Task: estimate the r²SCAN result for PbAl7Co6Mn2 (P4/nmm, #129).
Answer: largest atomic moment 3.58 μB, magnetisation 0.00 T, size of the spin polarisation at Fermi level 0.00 % and lead of parallel spins over the best other order -6 meV per magnetic atom